DFT results

## monoclinic Si₂GeC₃ (Cm)
DFT-PBEsol results
E_f: -0.06 eV atom⁻¹

## cubic ZnGaBi (F4̄3m), Bi_Ga[0] defect, 24-atom cell, from the pure elements
optB88-vdW results
remark: doubtful
E_f: 0.62 eV

## tetragonal Rb₂CuF₅ (P4/mmm)
DFT-PBEsol results
maximum local spin moment: 0.929 μ_B

## tetragonal MgIrZn (I4mm)
PET-OMAD-S (machine-learned potential) results
B_0: 113 GPa

## Fe2P2O7 (P21/c), neutral O vacancy (site 1 of 4), 44-atom cell
DFT-r2SCAN results
total magnetic moment per cell: 32 μ_B
maximum local spin moment: 3.566 μ_B

## cubic CaCu₃Ir₄O₁₂ (Im3̄)
DFT-r2SCAN results
average DOS within approximately ±0.4 eV of the Fermi level: 0.650 states/eV per atom

## hexagonal FrCdCl₃ (P6₃/mmc), Te_Cl defect, 1 in 18
HSEsol results
theoretical maximum gap around the Fermi energy: 2.215 eV
theoretical occupied-unoccupied gap: 1.423 eV
total magnetic moment per cell: 1 μ_B
maximum local spin moment: 0.601 μ_B

## (110) tetragonal Zr₂Ti₂VN₅ surface (I4mm), 4.4 Å film
DFT-HSE06 results
theoretical energy gap: 0.00 eV

## (110) tetragonal CrTaC₂ surface (P4/mmm), 4.3 Å film
DFT (LDA) results
remark: doubtful
work function Φ: 4.20 eV

## (110) tetragonal Sc₄CoCu₃ surface (P4/mmm), 11.2 Å film
HISS results
theoretical energy gap: 0.00 eV

## monoclinic VP₂O₇ (C2/c), Ta_V defect, 1 in 4
r²SCANh results
total magnetic moment per cell: 4 μ_B
maximum local spin moment: 1.507 μ_B

## (010) orthorhombic Sc₃FeC₄ surface (Immm), 8.6 Å film
DFT-HSE06 results
theoretical energy gap: 0.00 eV
experimental value: bulk Sc3FeC4 (Immm): band gap 0 eV (a metal, no gap)

## (100) monoclinic In₈Sn₃ surface (C2/m), 15.3 Å film
vdW-DF results
remark: doubtful: the cells may differ in a second way, such as a distortion that only some of them made, so their differences needn't come from the stated change
work function Φ: 3.69 eV

## hexagonal Nb₅Ga₄ (P6₃/mcm), In_Ga defect (9-fold site), 1 in 16
DFT-HSE06 results
energy of substitution: 1.08 eV

## HfGe₂BiO₈, (100)-cut slab, about 10 Å thick, with S for the outermost O
DFT-r2SCAN results
remark: doubtful
average DOS within approximately ±0.2 eV of the Fermi level: 0.257 states/eV per atom

## monoclinic NaLi₃Ru₄O₈ (C2/m)
DFT-PBEsol results
atomic volume: 8.9 Å3/atom

## Pt₃Ag₂, (0001)-cut slab, about 12 Å thick, with Ni for the outermost Pt
DFT-HSE06 results
magnetic moment per atom: 0.35 μB/atom

## orthorhombic ZnSiN2 (Pna21), Pd substituting for Si, 1 in 8
DFT-r2SCAN results
total magnetic moment per cell: 2 μ_B
maximum local spin moment: 0.687 μ_B

## In2Ga5P4As3 (Cm), neutral In vacancy (site 1 of 2), 28-atom cell, from the pure elements
r²SCAN+D4 results
E_f: 4.04 eV

## Pb7S5SeTe (Cm), neutral S vacancy (site 3 of 5), 42-atom cell, from the pure elements
AM05 results
remark: doubtful: it includes the strain energy of another functional's geometry
E_f: 2.39 eV

## (001) monoclinic Hf₂RuAu₆ surface (C2/m), 6.2 Å film
DFT-r2SCAN results
mean nearest-neighbour distance: 2.783 Å
vertical distance between the film's topmost and bottommost nuclei: 4.320 Å
shortest nearest-neighbor distance: 2.642 Å

## (101̄0) rhombohedral MnPdS₂ surface (R3̄m), 5.4 Å film
DFT-PBEsol results
average DOS within approximately ±0.2 eV of the Fermi level: 0.566 states/eV per atom
spin polarization near the Fermi level: 3.81 %
maximum local spin moment: 2.330 μ_B

## EuCoGe3 (I4mm)
DFT-PBEsol results
magnetic moment per atom: 1.33 μB/atom

## tetragonal Ti₄RuAg (P4/mmm)
DFT-HSE06 results
remark: doubtful: it includes the strain energy of another functional's geometry
E_f: -0.34 eV atom⁻¹